## Ti2RuIr (P4/mmm), (111) surface, sites: 2
RPA, on RPBE's structures results
ΔE$_{ads}$ of CO at the RPA level: -1.68 eV